Simulation summary

| Formula | Space group | Method | Cell volume per atom [Å3/atom] |
|---|---|---|---|
| Pt3B12S8 | R-3m | r2SCAN meta-GGA | 13.2 |
| Zn3V2O8 | Imm2 | r2SCAN meta-GGA | 11.4 |